First-principles data

GeNb$_2$Se$_6$ in C2/m was studied in r2SCAN+rVV10, where its real part of the dielectric constant at a wavelength of 633 nm equals 7.3 and its Im(ε) at 633 nm equals 10. Within r²SCAN, Sn$_2$Pt$_7$MgP$_2$ in I4/mmm is found to have a real part of the dielectric constant at a wavelength of 633 nm of -3.1 and an Im(ε) at 633 nm of 27. Within r²SCAN, GaZrRu$_2$ in P4/mmm is found to have a real part of the dielectric constant at a wavelength of 633 nm of 14 and an Im(ε) at 633 nm of 13. Within r²SCAN, Al$_4$La$_3$Ge$_2$ in C2/m is found to have a real part of the dielectric constant at a wavelength of 633 nm of -0.65 and an Im(ε) at 633 nm of 17. ZnSc$_2$La in P4/mmm was studied in r²SCAN, where its real part of the dielectric constant at a wavelength of 633 nm equals -1.6 and its Im(ε) at 633 nm equals 20. Ba2Au6InAl in C2/m was studied in r²SCAN, where its real part of the dielectric constant at a wavelength of 633 nm equals -7.9 and its Im(ε) at 633 nm equals 15. Within r²SCAN, TaRuAu in I4mm is found to have a real part of the dielectric constant at a wavelength of 633 nm of 32 and an Im(ε) at 633 nm of 22. GaPtSi in F$\bar{4}$3m was studied in r²SCAN, where its real part of the dielectric constant at a wavelength of 633 nm equals -5.4 and its Im(ε) at 633 nm equals 8.6. HfRhPtAu in I-4m2 was studied in r²SCAN, where its real part of the dielectric constant at a wavelength of 633 nm equals 4.5 and its Im(ε) at 633 nm equals 19. Within r²SCAN, Sn$_2$Ga$_2$SrBa$_2$ in Immm is found to have a real part of the dielectric constant at a wavelength of 633 nm of 9.8 and an Im(ε) at 633 nm of 16. Within r²SCAN, CaZn2Al6 in P4/mmm is found to have a real part of the dielectric constant at a wavelength of 633 nm of -27 and an Im(ε) at 633 nm of 40. ZnAu$_4$Ba$_2$Si$_3$ in P$\bar{4}$m2 was studied in r²SCAN, where its real part of the dielectric constant at a wavelength of 633 nm equals -0.98 and its Im(ε) at 633 nm equals 18. Within r²SCAN, Pd6Zn5In in Cmmm is found to have a real part of the dielectric constant at a wavelength of 633 nm of -7.2 and an Im(ε) at 633 nm of 8.8. Within r²SCAN, Mg2CuZn in Cmcm is found to have a real part of the dielectric constant at a wavelength of 633 nm of -30 and an Im(ε) at 633 nm of 25. Within r2SCAN+rVV10, C$_{16}$H$_6$CuN$_8$ in P$\bar{1}$ is found to have a real part of the dielectric constant at a wavelength of 633 nm of 3.3 and an Im(ε) at 633 nm of 1.1. IrRh$_3$La$_2$Si$_4$ in P$\bar{4}$m2 was studied in r²SCAN, where its real part of the dielectric constant at a wavelength of 633 nm equals -0.05 and its Im(ε) at 633 nm equals 15. Au$_2$RhCa$_4$ in R$\bar{3}$m was studied in r²SCAN, where its real part of the dielectric constant at a wavelength of 633 nm equals -8.4 and its Im(ε) at 633 nm equals 17. InAg$_8$Cu$_2$ in C2/m was studied in r²SCAN, where its real part of the dielectric constant at a wavelength of 633 nm equals -16 and its Im(ε) at 633 nm equals 2.7. AgSc$_4$ in I4/mmm was studied in r²SCAN, where its real part of the dielectric constant at a wavelength of 633 nm equals -0.78 and its Im(ε) at 633 nm equals 13. Within r²SCAN, PdCa$_2$Ge in P2$_1$/m is found to have a real part of the dielectric constant at a wavelength of 633 nm of -2.0 and an Im(ε) at 633 nm of 14. Within r²SCAN, Mo$_4$W$_3$Ta$_4$ in C2/m is found to have a real part of the dielectric constant at a wavelength of 633 nm of -3.9 and an Im(ε) at 633 nm of 25. InAg$_7$Mg$_2$Sb$_2$ in Cmmm was studied in r²SCAN, where its real part of the dielectric constant at a wavelength of 633 nm equals -6.6 and its Im(ε) at 633 nm equals 20. Al$_3$Ta$_2$ in C2/m was studied in r²SCAN, where its real part of the dielectric constant at a wavelength of 633 nm equals 4.4 and its Im(ε) at 633 nm equals 22. Within r²SCAN, Nb$_5$Si in Cmmm is found to have a real part of the dielectric constant at a wavelength of 633 nm of -6.7 and an Im(ε) at 633 nm of 27. ZnCa$_2$SrBa in P4/mmm was studied in r²SCAN, where its real part of the dielectric constant at a wavelength of 633 nm equals -4.8 and its Im(ε) at 633 nm equals 6.3. CuPt$_3$La$_4$ in Pmm2 was studied in r²SCAN, where its real part of the dielectric constant at a wavelength of 633 nm equals 0.92 and its Im(ε) at 633 nm equals 11. AgLa in Cmcm was studied in r²SCAN, where its real part of the dielectric constant at a wavelength of 633 nm equals -8.3 and its Im(ε) at 633 nm equals 11. Sc$_3$YCa$_3$Te$_8$ in R$\bar{3}$m was studied in r2SCAN+rVV10, where its real part of the dielectric constant at a wavelength of 633 nm equals 9.2 and its Im(ε) at 633 nm equals 2.2. RuPd$_2$Se$_2$ in Ibam was studied in r²SCAN, where its real part of the dielectric constant at a wavelength of 633 nm equals 5.3 and its Im(ε) at 633 nm equals 23. Hf$_4$C$_2$SbTe in P$\bar{6}$m2 was studied in r²SCAN, where its real part of the dielectric constant at a wavelength of 633 nm equals -2.4 and its Im(ε) at 633 nm equals 15. Al$_4$Cu$_2$LaSi in P4/nmm was studied in r²SCAN, where its real part of the dielectric constant at a wavelength of 633 nm equals 3.9 and its Im(ε) at 633 nm equals 20. Within r²SCAN, InZn$_2$Zr$_2$ in P4/mbm is found to have a real part of the dielectric constant at a wavelength of 633 nm of 5.3 and an Im(ε) at 633 nm of 19.